## In2Al3P3Sb2 (11-20) surface (space group R3m), 6.2 Å thick film
r2SCAN results
mean distance to the nearest neighbour: 2.503 Å
distance between the film's outermost nuclei: 5.331 Å
shortest distance between two atoms: 2.320 Å

## mercury chromium selenide (HgCr2Se4) (space group I41/amd), aluminum substitutional on mercury (Al_Hg), substitution level 1/4
r²SCAN+rVV10 results
remark: doubtful: it includes the strain energy of another functional's geometry
substitution energy: -1.19 eV

## Cs2TiClBr5 (space group I4mm)
PBEsol results
elastic constant C33: 17.55 GPa
elastic constant C44: 7.69 GPa
Poisson's ratio (Hill average): 0.271
longitudinal speed of sound in a polycrystal: 2.147 km/s
transverse speed of sound in a polycrystal: 1.204 km/s
elastic Debye temperature: 124.7 K

## RuIr3 (space group P4/mmm)
r2SCAN results
lattice constant a: 2.705 Å
lattice constant c: 7.665 Å

## LaAg2Sn2 (100) surface (space group I4/mmm), 9.0 Å thick film
LDA results
remark: doubtful
density of states within about 0.2 eV of the Fermi level: 0.626 states/eV per atom

## Ca3Au2Zn9 (space group C2/m)
HSEsol results
density of states within about 0.4 eV of the Fermi level: 0.326 states/eV per atom

## Pt7Ag5 (space group C2/m)
r2SCAN results
density of states within about 0.4 eV of the Fermi level: 0.576 states/eV per atom

## Ba2Se3S (space group P1)
WC results
calculated widest gap near the Fermi level: 0.791 eV
calculated gap between filled and empty levels: 0.791 eV